tetragonal Ti3As (space group I-4, No. 82) by r²SCAN → computed band-gap energy 0.00 eV
orthorhombic BaCu5P3 (space group Cmcm, No. 63) by r²SCAN → volume per atom 15.6 A^3/atom
SrSc(BO3)2 (space group R-3) by r²SCAN → TC 65 K, T_ord (mean field) 153 K, Curie–Weiss temperature 153 K, magnon bandwidth 694 meV
CaCuCmO3Cl (space group P4/nmm) by r²SCAN+U → largest spin magnetic moment in an atom-centered sphere 6.33 μB
Cs3PmAc2Se6 (space group C2/m) by r²SCAN+rVV10 (remark: 4f levels left out) → E_above_hull 6 meV/atom, D_calc 5.55 g cm⁻³, formation energy per atom including spin-orbit coupling -2.062 eV atom⁻¹
orthorhombic TlGaOS (space group Pca21, No. 29) by r²SCAN+rVV10 shifted to the HSE06 gap → static refractive index n(0) 2.53, high-frequency relative permittivity 6.39, RI at 589 nm 2.78, optical anisotropy Δn in the long-wavelength limit 0.109, double refraction for 589 nm light 0.151, photon energy at which the direct absorption coefficient reaches 1 μm⁻¹ 2.87 eV
orthorhombic MnThSe3 (space group Cmcm, No. 63) by r²SCAN → total magnetic moment per atom 0.00 μ_B/atom
tetragonal Hf2TiNi9 (space group P4/mmm, No. 123) by r²SCAN → nearest-neighbour spacing d(Ni–Ni) 2.52 Å, shortest Ti–Ni bond length 2.52 Å, shortest Hf–Ni bond length 2.59 Å
triclinic C30H30N2O16Tm2 (space group P-1, No. 2) by r²SCAN+rVV10 (remark: 4f levels left out) → E_above_hull 147 meV/atom, D_calc 2.19 g cm⁻³
K3CeU3S8 (space group R-3m) by r²SCAN+rVV10 → per-atom electron population of the occupied U(5f) states 3.0, occupied U 5f band center relative to the Fermi level -0.82 eV, per-atom electron population of the occupied S(3p) states 4.7, occupied S 3p band center relative to the Fermi level -3.59 eV
monoclinic CoMnO4 (space group C2/c, No. 15) by r²SCAN+U → separation of the two highest valence bands in the VBM spin channel 0.01 eV
hexagonal YNi3Ga2 (space group P6/mmm, No. 191) by r²SCAN → unscreened Drude plasma energy 4.02 eV, unscreened plasma energy (minimum over polarisation directions) 2.14 eV, lowest-energy plasmon 14.91 eV, −ε′/ε″ (633 nm) 0.44, fraction of incident sunlight absorbed by an opaque specimen 39 %, daylight transmission at 10 nm thickness 32 %